DFT results

Crystal & System & Method & Average length of the bonds undergoing the stretching vibration [Å] & Longitudinal interatomic force constant (Cartesian IFC) of the bond [eV/Å²] & Length of the H···O hydrogen bond [Å] \\
\hline
hydroxylated α-cristobalite SiO$_{2}$(101) (single silanols, 4.9 OH/nm²) & band of the O-H stretch of hydrogen-bonded OH bonded to Hf and Si (one mode per cell) at the reacting site before the step O-HfCl3* + iPrOH → O-HfCl2(OiPr)* + HCl (earlier: HfCl4 binds at O-H and loses Cl as HCl), computational cell 1.6 nm² in area & r²SCAN+rVV10 & 0.978 & 42.9 & 2.15 \\